LAK on r2SCAN geometries run on amorphous InGaZnO4, O atom (bonded to 1 In, 1 Ga and 1 Zn at 1.87 to 2.10 Å), defect-free, quenched sample 2 (remark: such values missed their lab check; a learned potential made the glass) finished: C_Q(¹⁷O) = 3.27 MHz